r2SCAN+rVV10 predicts that Pt$_{3}$Au (space group No. 221) has an Au d-band centre (occupied states only) of -4.43 eV.